Simulation summary

the 180° domain wall on (010) in polar orthorhombic (Pca21) ZrO2 (with the tetragonal pattern kept and the polar layers shifted by half a cell, at +2% biaxial strain across the polar axis) was studied in r2SCAN (remark: not checked against measurements), where its domain wall energy density equals 189.2 mJ/m², its areal energy barrier for the whole domain wall to move by one step, oxygen not leaving its cation tetrahedron equals 18.2 mJ/m² and its ΔP across the domain wall with O confined to its cation tetrahedron equals 84.7 μC/cm2. the 180-degree domain wall lying in (010) in ferroelectric Pca21 Hf0.5Zr0.5O2 (with the tetragonal pattern kept and the polar layers in register, cations ordered in planes that alternate along c, at -1% biaxial strain across the polar axis) was studied in LDA on r2SCAN+rVV10 geometries (remark: not checked against measurements), where its domain wall energy density equals 428 mJ/m² and its areal energy barrier for the whole domain wall to move by one step, oxygen not leaving its cation tetrahedron equals 8.7 mJ/m².